Simulation summary

formula & space group & system & theory & remark & result \\
\hline
SnSi7 & P3m1 & -1% biaxial strain in the (0001) plane & DFT (PBEsol) & - & mean atomic volume 21 Å³ per atom \\
Al2GaP3 & Cc, monoclinic & - & DFT-LDA & doubtful & electron effective mass 0.34 m₀ \\
Sn2Si4C5Ge & P3m1, trigonal & -1% biaxial strain in the (0001) plane & rev-vdW-DF2 & - & near-Fermi-level density of states (DOS, window half-width ≈ 0.4 eV) 0.159 states/eV per atom; E_strained − E_unstrained 3.470 meV per atom; average in-plane normal stress (+ tensile, − compressive) -3.963 GPa \\
SrH2GeO4 & I-42d, tetragonal & - & r2SCAN meta-GGA & - & formation energy per atom -2.0 eV/atom \\
PbTiSrBaO6 & Pmm2, orthorhombic & +2.4% biaxial strain in the (001) plane & r2SCAN meta-GGA & doubtful & direction-averaged hole mass mh (harmonic mean) 1.243 m₀ \\
SnGeSi4N8 & Pm, monoclinic & - & GFN1-xTB (tight binding) & - & lowest q = 0 optical phonon frequency ν_opt (minus sign if imaginary) 90.66 cm^-1 \\
InSc2N3 & Cm & on the lattice of InGa2N3 & DFT (PBE) & - & avg. NN distance rNN 2.024 Å; Sc-site bond length averaged over the 4 nearest neighbours 2.020 Å \\
W4S3Se5 & P3m1, trigonal & +2.25% uniaxial strain along [0001], other dimensions held & HSE06@PBE & - & calculated band gap 1.3 eV \\